Computed values

According to transition-state theory with Eckart tunneling on ωB97M-V//ωB97X-D3(BJ), the gas-phase ligand exchange SiH2I2 + SiCl4 → SiHClI2 + SiHCl3 (remark: not checked against measurements) has a log10 of the reaction efficiency k/k<sub>coll</sub> at 100 °C in the high-pressure limit of -31.2, a log10 of the reaction efficiency k/k<sub>coll</sub> at 200 °C in the high-pressure limit of -25.9, a log10 of the reaction efficiency k/k<sub>coll</sub> at 300 °C in the high-pressure limit of -22.4 and a log10 of the reaction efficiency k/k<sub>coll</sub> at 400 °C in the high-pressure limit of -20.0.